Crystal & Case & Theory & Remark & Result \\
\hline
NH$_{3}$ on Ir(100) & supercell area of 1.19 nm² & RPBE//rev-vdW-DF2 & - & mean adsorption energy per adsorbate (negative if bound) (0.8 per nm²) -0.86 eV; mean adsorption energy per adsorbate (negative if bound) (3.4 per nm²) -0.62 eV; mean adsorption energy per adsorbate (negative if bound) (5.0 per nm²) -0.39 eV; mean adsorption energy per adsorbate (negative if bound) (6.7 per nm²) -0.19 eV \\
adlayer of NO on the Al termination of Ni$_{2}$Al$_{3}$(10-11) & supercell area of 1.21 nm² & rev-vdW-DF2 & not checked against measurements; at best metastable in rev-vdW-DF2; lies above a mixture of thinner and denser layers in rev-vdW-DF2 & mean adsorption energy per adsorbate (negative if bound) (8.3 per nm²) -3.66 eV \\
an adlayer of AlCl on Al-terminated NiAl(100) & 1.0 nm² cell & r²SCAN+rVV10//rev-vdW-DF2 & not checked against measurements & mean adsorption energy per adsorbate (negative if bound) (8.0 per nm²) -2.67 eV; mean adsorption energy per adsorbate (negative if bound) (9.0 per nm²) -2.59 eV; mean adsorption energy per adsorbate (negative if bound) (10.0 per nm²) -2.43 eV \\
NH$_{3}$-covered Al/Cu-terminated θ-CuAl$_{2}$(101) surface & supercell area of 1.41 nm² & RPBE//rev-vdW-DF2 & not checked against measurements & mean adsorption energy per adsorbate (negative if bound) (0.7 per nm²) -0.50 eV; mean adsorption energy per adsorbate (negative if bound) (2.8 per nm²) -0.33 eV; mean adsorption energy per adsorbate (negative if bound) (4.3 per nm²) -0.27 eV; mean adsorption energy per adsorbate (negative if bound) (5.7 per nm²) -0.11 eV; mean adsorption energy per adsorbate (negative if bound) (6.4 per nm²) -0.02 eV \\